Computed values

compound	symmetry	case	expt.	theory	remark	result
BiCoGeO₅	Pbam	-	-	r²SCAN+U+rVV10	-	enthalpy of formation -1.5 eV atom⁻¹
CuMg₂NiO₄	I4/mcm	-	-	r²SCAN+U	-	net spin moment 0.0 Bohr magnetons per atom
O₅V₂Zr	Cmcm	-	-	r²SCAN+U+rVV10	-	enthalpy of formation -3.0 eV atom⁻¹
PdNbO4	C2/c	no spin	-	DFT (r2SCAN)	-	enthalpy of formation -1.8 eV atom⁻¹
AgF₄Tl	R3̄m	-	-	DFT (r2SCAN)	-	electronic dielectric permittivity ε_el (r2SCAN meta-GGA) 4.03
Cu₂Mn₃Se₄	P4̄3m	(111) facet	-	DFT (r2SCAN)	may be polar	surface energy σ 0.6 J/m^2
CaMoO₅Sr	I4/mmm	-	-	DFT (r2SCAN)	-	enthalpy of formation -2.6 eV atom⁻¹
FLa	I4₁/amd	-	-	r²SCAN+rVV10	-	enthalpy of formation -3.0 eV atom⁻¹
BaFe2O3(OH)2·9H2O	P-1	-	-	HSE06+D3	the magnetic order is undecided	largest atomic magnetic moment 3.72 μ_B; saturation magnetisation μ_0M_s 0.00 T; FM stabilisation energy against the most favourable competing order -236 meV per magnetic atom
Gd₃In₅O₁₂	P3̄m1	-	-	DFT (r2SCAN)	-	V/N 14 Å3/atom
GePtY	I4₁md	-	-	DFT (r2SCAN)	-	enthalpy of formation -1.2 eV atom⁻¹
CoGeNi₄O₈	F4̄3m	-	-	r²SCAN+U	-	largest atomic magnetic moment 2.91 μ_B; saturation magnetisation μ_0M_s 0.25 T; FM stabilisation energy against the most favourable competing order -157 meV per magnetic atom
Ba₂LuO₅	Cm	-	-	DFT (r2SCAN)	-	calculated bandgap energy 0.3 eV
Cr₂MgSi₂	I4/mmm	double counting: fixed, bands: pbesol, kelvin: 600	-	PBEsol+DMFT at 600 K with a fixed double counting, paramagnetic	-	DMFT bandgap E_g in the PM phase 0.0 eV; m*/m_band (DMFT) 3.53; Sommerfeld coefficient γ per formula unit from DMFT 68.1 mJ/(mol K²); local magnetic moment at long times in dynamical mean-field theory 1.74 μ_B; DMFT instantaneous local magnetic moment 2.63 μ_B
Ge₃LaSc₂	C2/c	-	-	DFT (r2SCAN)	-	crystal density 5.39 g cm⁻³; decomposition energy (negative if stable) 180 meV per atom; cohesive energy (E_coh) 4.68 eV atom⁻¹; DOS at the Fermi level 0.56 per eV per atom
Al₂Hf₃N₅	R3m	-	-	DFT (r2SCAN)	-	enthalpy of formation -1.7 eV atom⁻¹
AlCsPt₂	I4̄2d	(310) facet	-	DFT (r2SCAN)	-	surface energy σ 0.0 J/m^2
delafossite YCuO2	R-3m	-	-	hybrid DFT (HSE06)	-	calculated smallest direct band-gap energy E_g,dir 4.02 eV
Al₅NiP₈Si₂	I4̄m2	-	-	DFT-PBEsol	-	compression modulus 94 GPa
BeCd₂Te₃	Cc	-	-	r²SCAN+rVV10	-	crystal density 5.71 g cm⁻³; decomposition energy (negative if stable) 20 meV per atom; cohesive energy (E_coh) 2.82 eV atom⁻¹
AlF3	R3m	-	AlF3 (R-3c): cohesive energy 2067.5 kJ/mol, or 5.3571 eV per atom (298 K, enthalpy of atomisation at 298.15 K); AlF3 (trigonal, R-3c): density 3.1 g/cm³	DFT (r2SCAN)	-	crystal density 2.64 g cm⁻³; cohesive energy (E_coh) 5.18 eV atom⁻¹
Co₂Ni	Fd3̄m	j: 0.0, double counting: fixed, bands: pbesol, kelvin: 600	-	PBEsol+DMFT at 600 K with J = 0 eV and a fixed double counting	-	proportion of states on the magnetic ions at the poorer edge of the DMFT band gap, defined as 0 if the gap is absent or set by a broad band 0.00 %
Be₃HgO₄	Pca2₁	-	-	r²SCAN+rVV10	-	net spin moment 0.0 Bohr magnetons per atom
Co₂NbTe₆	P6₃/mcm	-	-	r²SCAN+rVV10	-	crystal density 6.47 g cm⁻³; decomposition energy (negative if stable) 160 meV per atom; cohesive energy (E_coh) 3.68 eV atom⁻¹; DOS at the Fermi level 0.36 per eV per atom